Simulation summary

LDA run on AlB [R3m] finished: volume = 10.9 Å³ per atom
PBEsol run on HgSbP [R3m] finished: shear modulus (Hill average) = 8.45 GPa, Young's modulus (Hill average) = 22.91 GPa, elastic constant C11 = 59.03 GPa, elastic constant C12 = 30.56 GPa, elastic constant C13 = 18.61 GPa, elastic constant C33 = 22.47 GPa